Computed values

Crystal; Case; Method; d(H–O) at the defect [Å]; H···O distance from the defect H atom to the nearest acceptor it points toward [Å]
alpha-aluminum oxide; Y(Al)-H(i) associate, defect charge +1, C1 point symmetry; RPBE at r2SCAN's lattice; 1.000; 1.709